Calculated properties

Within r²SCAN, FeCo5Zn2B2 (P4/mbm) is found to have a resistivity times mean free path along worst axis of 35.1 ×10⁻¹⁶ Ω m².

La2MgAs2 (P4/mbm) was studied in r2SCAN+rVV10, where its formation energy equals -1.34 eV per atom.

Within r²SCAN, Sn2Zn2Mg2Ba (R-3m) is found to have a calculated band gap with spin-orbit coupling of 0.00 eV.

Within r²SCAN, Ti11Ni4Ga9 (Cmmm) is found to have a plasma frequency of 2.09 eV, a rms Fermi velocity of 2.32 ×10⁵ m/s, a resistivity times mean free path of 29.2 ×10⁻¹⁶ Ω m², a lowest plasma frequency of 1.29 eV, a highest plasma frequency of 3.04 eV and a resistivity times mean free path along best axis of 15.3 ×10⁻¹⁶ Ω m².

C2H8N4O3 (P21/c) was studied in r2SCAN+rVV10, where its hole mass (along a) equals 4.6 m_e, its hole mass (along b) equals 6.7 m_e and its hole mass (normal to the ab plane) equals 19 m_e.

Hg3Se2Br2 (C2/m) was studied in r2SCAN+rVV10, where its mean Bader basin volume (Hg) equals 24.3 Å³, its mean Bader basin volume (Se) equals 30.0 Å³ and its mean Bader basin volume (Br) equals 34.6 Å³.

Within r2SCAN+rVV10, GdLaH2I4 (P-6m2) is found to have a nearest neighbours (Gd–H) of 2.38 Å, a nearest neighbours (La–H) of 2.38 Å, a nearest neighbours (Gd–I) of 3.17 Å and a nearest neighbours (La–I) of 3.25 Å.

α-dysprosium(III) sulfide was studied in r²SCAN, where its electron density of states mass equals 0.46 m_e, its effective density of conduction states at 300 K equals 7.7e+18 per cm³, its distance to the next conduction band equals 0.89 eV, its hole mass equals 0.76 m_e, its hole density of states mass equals 0.84 m_e and its effective density of valence states at 300 K equals 1.9e+19 per cm³.

CsAuS2O8 (P21/c) was studied in r2SCAN+SOC, where its valence spin splitting equals 0.00 meV, its valence spin splitting coefficient α equals 0.00 eV Å, its conduction spin splitting equals 0.00 meV and its conduction spin splitting coefficient α equals 0.00 eV Å.

Within r2SCAN+SOC, BaSbO3 (C2/m) is found to have a valence spin splitting of 0.00 meV, a valence spin splitting coefficient α of 0.00 eV Å, a conduction spin splitting of 0.00 meV and a conduction spin splitting coefficient α of 0.00 eV Å.

Within r²SCAN, Be2BaAsP (I4mm) is found to have a volume of 18.9 Å³ per atom.

Within r²SCAN, Y2CO (C2/c) is found to have an absorption of a small sphere in water (400 to 700 nm) of 14 μm²/μm³ and an absorption of a small sphere in water (700 to 1350 nm) of 6.9 μm²/μm³.

Pd3MnTi4 (P4/mmm) was studied in r²SCAN, where its resistivity times mean free path along worst axis equals 57.7 ×10⁻¹⁶ Ω m².

Al2Y3Ca (Pmma) was studied in r²SCAN, where its volume equals 27.0 Å³ per atom.

Within r2SCAN+rVV10, UNa2K2S4 (C2/m) is found to have a volume of 28.6 Å³ per atom.

Cu2GaBSe4 (I-4) was studied in r²SCAN, where its electrons per atom (filled shells, Se 4p) equals 4.5 and its band centre from the valence band top (filled shells, Se 4p) equals -4.12 eV.

Hg5In4Cl4 (C2/m) was studied in r2SCAN+rVV10, where its mean Bader basin volume (Hg) equals 29.4 Å³, its mean Bader basin volume (In) equals 22.9 Å³ and its mean Bader basin volume (Cl) equals 29.6 Å³.

Within r²SCAN, NiSmP (P63/mmc) is found to have a bulk modulus of 128 GPa.

InZn2CuSe4 (I-42m) was studied in r2SCAN+SOC, where its valence split off energy equals 0.15 eV, its valence spin splitting equals 1 meV, its valence spin splitting coefficient α equals 0.12 eV Å and its conduction spin splitting equals 0.00 meV.

Within r²SCAN, Ti4CuS8 (R-3m) is found to have a states at the Fermi level of 0.47 per eV per atom.

Within r²SCAN, CeCu4Hg (F-43m) is found to have a formation energy of -0.18 eV per atom.

Y2Se (P-3m1) was studied in r2SCAN+rVV10, where its mean interband ε2 from 800 to 2500 nm equals 21.

Within r2SCAN shifted to the HSE06 gap, Zn2AlO2N (Cmc21) is found to have a refractive index at long wavelengths of 1.95, an electronic permittivity of 3.80, a refractive index at 589 nm of 2.00, a birefringence at long wavelengths of 0.012, a birefringence at 589 nm of 0.016 and a Abbe number of 23.

ScYSr2Se4 (P2/m) was studied in r2SCAN+rVV10, where its unscreened plasma energy of free electrons equals 3.85 eV, its least unscreened plasma energy over polarisations equals 3.27 eV, its lowest plasmon equals 1.92 eV, its width of clear window above plasmon equals 0.00 eV, its sunlight absorbed by an opaque piece equals 60 % and its daylight through a 10 nm film equals 87 %.

Nb4HfS8 (P63/mmc) was studied in r²SCAN, where its formation energy equals -1.46 eV per atom.

AgPO3 (silver metaphosphate) (P21/c) was studied in r²SCAN, where its mean Bader basin volume (Ag) equals 19.2 Å³, its mean Bader basin volume (P) equals 2.9 Å³ and its mean Bader basin volume (O) equals 14.5 Å³.

Within r2SCAN+rVV10, Ce2NaRbS4 (Imma) is found to have a formation energy of -2.06 eV per atom.

LaY2Sb3 (Immm) was studied in HSE06, where its calculated band gap with spin-orbit coupling equals 0.00 eV.

TiNi9In2 (P4/mmm) was studied in r²SCAN, where its electrons per atom (filled shells, In 5p) equals 2.5 and its band centre from the Fermi level (filled shells, In 5p) equals -4.08 eV.

Within r2SCAN+rVV10, SnIn4Te7 (Pmn21) is found to have a shear modulus of 9.0 GPa, a Young's modulus of 23.2 GPa, a Poisson ratio of 0.28, a density of 5.40 g/cm³, a hydrostatic bulk modulus of 17.9 GPa and a universal anisotropy index of 0.87.

Within r²SCAN, Ni16Zr3Ho5As12 (P-62m) is found to have a nearest neighbours (Ni–As) of 2.25 Å, a nearest neighbours (Zr–As) of 2.65 Å and a nearest neighbours (Ho–As) of 2.92 Å.

Within r2SCAN+rVV10 shifted to the HSE06 gap, C16H10O5 (Pc) is found to have an onset of direct absorption at 1 per μm of 4.62 eV, a calculated onset above band gap of 0.33 eV, an onset of direct absorption at 10 per μm of 4.68 eV, a direct absorption at 589 nm of 0.00 per μm and an efficiency of an ideal solar cell 0.5 μm thick by direct absorption of 0.0 %.